Relaxed structures from a DFT study of Ti on Hf's site next to interstitial O in HfO2 (P21/c)

They can include metastable forms, forms that only their symmetry keeps from distorting, and reference structures, such as a clean host or a free molecule. Many lattices were held, and may come from another functional. Learned potentials proposed many of the starting structures, and made any amorphous part.

A supercell with the defect (47 Hf, 97 O and 1 Ti atoms, charge +1, net moment 1 μB), relaxed in HSE06:
145
Lattice="-4.2489 10.3633 -5.2169 4.2489 10.3633 5.2169 11.0918 -5.1816 -5.2374" pbc="T T T"
Hf 7.738 5.404 -8.924
O 6.169 6.513 -7.949
O 6.649 3.856 -7.728
O 6.648 9.031 -7.721
O 8.478 0.917 -7.083
O 8.5 6.082 -7.067
O 8.497 11.259 -7.053
O 3.374 6.034 -7.044
Hf 5.076 4.945 -6.744
Hf 5.087 10.141 -6.747
Hf 7.294 2.391 -6.316
Hf 2.22 7.518 -6.3
Hf 7.304 7.554 -6.309
O 9.003 -1.695 -6.018
O 3.888 3.457 -6.001
O 9.011 3.488 -6.023
O 3.916 8.632 -6.025
O 9.009 8.662 -6.006
O -1.145 8.781 -6.048
O 5.75 1.258 -5.357
O 10.856 1.26 -5.352
O 10.868 6.444 -5.354
O 0.618 11.511 -5.408
O 10.884 11.644 -5.368
O 10.826 -3.906 -5.345
O 0.627 6.431 -5.337
O 5.743 6.424 -5.342
O 5.744 11.62 -5.344
O 6.199 3.903 -5.099
O 1.134 9.076 -5.131
O 6.217 9.098 -5.112
O 8.069 1.699 -4.455
O -2.172 12.065 -4.465
O 8.069 12.067 -4.457
O 2.946 6.881 -4.433
O 8.057 6.874 -4.44
O 2.911 12.079 -4.438
Hf 9.767 2.812 -4.154
Hf 4.632 13.166 -4.158
Hf 9.766 13.178 -4.159
Hf 9.726 -2.383 -4.122
Hf 4.628 2.765 -4.12
Hf -0.446 8.008 -4.133
Hf 4.657 7.983 -4.143
Hf 9.761 7.988 -4.144
Hf -0.475 13.185 -4.109
Hf 6.884 0.227 -3.715
Hf 11.984 0.225 -3.688
Hf 1.753 5.403 -3.694
Hf 6.87 5.383 -3.708
Hf 11.991 5.402 -3.712
Hf 1.752 10.579 -3.716
Hf 6.877 10.581 -3.714
Hf 11.987 10.601 -3.731
Hf 6.864 15.749 -3.71
O 8.572 -0.894 -3.396
O 3.454 4.297 -3.402
O 8.578 4.29 -3.412
O -1.645 9.481 -3.4
O 3.464 9.482 -3.427
O 8.575 9.466 -3.403
O 3.463 14.666 -3.408
O 8.579 14.653 -3.414
O 10.417 11.705 -2.756
O 5.347 1.268 -2.746
O 10.429 1.336 -2.737
O 0.185 6.542 -2.728
O 5.309 6.503 -2.733
O 10.43 6.515 -2.739
O 0.196 11.705 -2.742
O 5.299 11.692 -2.744
O 5.318 16.882 -2.733
O 5.757 3.82 -2.495
O 0.616 3.894 -2.479
O 10.905 3.854 -2.515
O 0.674 9.042 -2.51
O 5.775 9.022 -2.506
O 10.896 9.042 -2.502
O 0.672 14.224 -2.487
O 5.773 14.21 -2.508
O 5.774 -1.337 -2.449
O 2.94 2.089 -2.253
O 7.627 11.256 -1.864
O 7.645 0.879 -1.83
O 2.511 6.088 -1.84
O 7.622 6.06 -1.829
O 12.758 6.084 -1.843
O 2.501 11.247 -1.835
O 2.53 16.459 -1.836
O 2.709 0.854 -1.74
Hf 4.2 10.146 -1.558
Ti 4.388 -0.38 -1.494
Hf -0.942 5.001 -1.529
Hf 4.217 4.982 -1.537
Hf 9.326 4.955 -1.538
Hf -0.896 10.153 -1.527
Hf 9.328 10.154 -1.54
Hf -0.895 15.329 -1.505
Hf 4.221 15.327 -1.532
Hf 6.424 2.335 -1.113
Hf 11.555 2.381 -1.099
Hf 6.45 7.546 -1.105
Hf 1.321 7.561 -1.092
Hf 11.544 7.559 -1.099
Hf 1.335 12.74 -1.084
Hf 6.433 12.727 -1.115
Hf 1.347 17.937 -1.104
Hf 1.216 2.507 -1.005
O 8.137 3.463 -0.809
O 13.272 3.485 -0.819
O 3.04 8.649 -0.799
O 8.124 8.687 -0.769
O 3.043 13.84 -0.789
O 2.93 3.638 -0.657
O 4.883 6.431 -0.124
O 9.977 6.436 -0.132
O 4.865 11.603 -0.128
O 0.206 3.932 0.135
O 5.324 3.887 0.109
O 10.458 3.919 0.098
O 0.244 9.108 0.111
O 5.352 9.093 0.099
O 10.451 9.098 0.125
O 0.234 14.297 0.121
O 5.358 14.267 0.122
O 0.254 19.487 0.101
O 7.226 11.945 0.696
O 2.079 6.882 0.788
O 7.181 6.9 0.785
O 12.286 6.887 0.781
O 2.095 12.071 0.792
O 2.102 17.287 0.75
Hf 3.77 7.973 1.075
Hf 8.884 7.991 1.087
Hf 3.792 13.174 1.086
Hf 5.995 10.495 1.439
Hf 6.008 5.393 1.516
O 2.632 9.494 1.813
O 2.593 14.677 1.801
O 2.585 4.273 1.87
O 7.745 9.49 1.908
O 4.453 6.528 2.492
O 4.576 11.695 2.517
O 4.957 9.05 2.712
Hf 3.359 10.156 3.691
